CuZnSr4O6 (space group C2/m) was studied in r2SCAN meta-GGA, where its largest local magnetic moment (spin contribution) equals 0.572 μB.
Sn2Zr (space group I4/mcm) was studied in r²SCAN+D3(BJ)+SOC, where its E_f equals -0.3 eV atom⁻¹.
Zn2IrGe (space group P63/mmc) was studied in r2SCAN meta-GGA, where its average volume per atom equals 15 Å^3/atom.
ordered Sn0.125Ge0.125Si0.75 (space group P-42m) was studied in GFN1-xTB (tight binding), where its average volume per atom equals 23 Å^3/atom.